With r2SCAN on HSE06 geometries, we obtain for N-site O next to B-site Mg in h-boron nitride (at the experimental lattice constants, +1 charge state, spin-1/2, near-Cs symmetry) a summed spin population Σρ(B) of 0.02 electrons, a summed spin population Σρ(Mg) of 0.00 electrons, a summed spin population Σρ(N) of 0.98 electrons and a summed spin population Σρ(O) of 0.00 electrons.